Simulation summary

crystal  space group  system  method  remark  result
an extra Ni atom in densified amorphous SiO2  -  mean over cells' lowest sites  HSE06 on r²SCAN geometries  not checked against measurements; the glass is a bond-switching model; charge or spin leaves the guest in some cells; an electronic state is unsure; inside a band  (3+/2+) CTL above the VBM -0.84 eV
Ti on Mo's site in free-standing monolayer MoS2 (2H) under 2% biaxial compression  -  -  rev-vdW-DF2  such values missed their lab check  (+/0) CTL above the VBM -0.21 eV; (+/0) CTL below the CBM 2.02 eV; vacuum-referenced (+1/0) charge transition level -6.27 eV; (0/-) CTL above the VBM 0.63 eV; (0/-) CTL below the CBM 1.18 eV; vacuum-referenced (0/-1) charge transition level -5.43 eV
YAG (Y₃Al₅O₁₂)  -  interstitial Fe  DFT-HSE06  a lower state may be missing; less sure for a partly filled d or f shell; a charge may not be stable; the carriers may be the host's own; the host's gap may be too narrow; this method missed its lab check  (4+/3+) CTL above the VBM 0.01 eV; (4+/3+) CTL below the CBM 6.27 eV
double Cl substitution at adjacent upper and lower Se sites of an isolated 2H-WSe₂ monolayer  -  -  r²SCAN+rVV10+SOC  such values missed their lab check  (2+/+) CTL above the VBM -0.12 eV; (2+/+) CTL below the CBM 1.53 eV; vacuum-referenced (+2/+1) charge transition level -5.21 eV; (+/0) CTL above the VBM 0.41 eV; (+/0) CTL below the CBM 1.01 eV; vacuum-referenced (+1/0) charge transition level -4.68 eV
alpha-GeSe  Pnma  C on Se's site  DFT-HSE06  may be too deep; a charge may not be stable; a less sure level  (0/-) CTL above the VBM 0.29 eV
alpha-quartz SiO₂  P3₂21  Ga-Ga pair (Ga_Si–Ga_Si), energetically preferred configuration in each charge state  DFT-r2SCAN  the pair may not be bound; not checked against measurements  (-/2-) CTL above the VBM 2.49 eV; shift per unit pressure of the (-1/-2) defect level measured from the valence band edge, ET − EV -8 meV/GPa; shift per unit pressure of the (-1/-2) trap depth measured from the conduction band edge, EC − ET 101 meV/GPa
alpha-SnO  P4/nmm  Sc on Sn's site  DD-RSH-CAM + a hydrogenic model with r²SCAN's band mass  an unsure finite-size correction; less sure for a partly filled d or f shell; the host's gap may be too wide; this method missed its lab check  (+/0) CTL above the VBM 0.55 eV
β-Si₃N₄  -  O-O pair (Oᵢ–Oᵢ), net spin moment: 0 μB for charge -2, 1 μB for charge -3, metastable defect configuration for charge -2  DD-r²SCAN  one charge is never the lowest (negative U); the pair isn't bound at some charges  (2-/3-) CTL above the VBM 3.80 eV; (2-/3-) CTL below the CBM 3.15 eV
monoclinic HfO₂  -  H-W pair (Hᵢ–W_Hf), net spin moment: 1 μB for charge +2, 2 μB for charge +1, metastable defect configuration for charge +1  DFT-r2SCAN  the spin is unsure; the pair isn't bound at some charges; this method missed its lab check  (2+/+) CTL above the VBM 2.61 eV; (2+/+) CTL below the CBM 1.98 eV
Al₈SbAs₇  F4̄3m  substitutional Bi impurity at the Al site, ordered alloy, 16e, As×4 at 2.48 Å on average  DD-RSH-CAM  spin-orbit coupling matters here, and is left out  (+/0) CTL above the VBM 0.81 eV; (+/0) CTL below the CBM 0.97 eV
OH occupying one S site in an unsupported 1T-phase HfS₂ monolayer  -  -  r²SCAN+rVV10  such values missed their lab check  (+/-) CTL above the VBM 1.58 eV; (+/-) CTL below the CBM 0.04 eV; vacuum-referenced (+1/-1) charge transition level -5.13 eV
interstitial oxygen in amorphous gallium zinc oxide (Ga:Zn = 1:2)  -  site whose charge-0 minimum is a peroxide ion, with neighbours Zn (1.96 Å), Ga (1.98 Å) for one O and Ga (1.89 Å), Zn (2.08 Å) for its partner O  DFT-r2SCAN  a learned potential made the glass; not checked against measurements, and a related check on crystals missed; one site in one model  (0/2-) CTL above the VBM 0.14 eV
InAlP₂  P4̄m2  substitutional Co impurity at the Al site  r²SCAN with HSE06 band edges  not converged with the cell's size; less sure for a partly filled d or f shell; this method missed its lab check  (+/0) CTL above the VBM 0.19 eV; (+/0) CTL below the CBM 2.08 eV
GaN  -  Be-Al pair (Be_Ga–Al_Ga), M_tot = 1 μ_B at q = 0, M_tot = 0 μ_B at q = -1  DD-r²SCAN  -  (0/-) CTL above the VBM 0.75 eV; (0/-) CTL below the CBM 2.94 eV
B₄C  Cm  substitutional Se impurity at the C site, at the 2a Wyckoff position with 6 B nearest neighbours, average distance 1.74 Å  r²SCAN with HSE06 band edges  the host's gap may be too narrow  (2+/0) CTL above the VBM 2.06 eV; (2+/0) CTL below the CBM 1.74 eV; (0/2-) CTL above the VBM 3.27 eV; (0/2-) CTL below the CBM 0.53 eV
diamond (C)  -  O-Mg pair (O_C–Mg_C), energetically preferred configuration in each charge state  DFT-HSE06  the spin is unsure  (0/-) CTL above the VBM 2.18 eV; shift per unit pressure of the (0/-1) defect level measured from the valence band edge, ET − EV 2 meV/GPa; shift per unit pressure of the (0/-1) trap depth measured from the conduction band edge, EC − ET 4 meV/GPa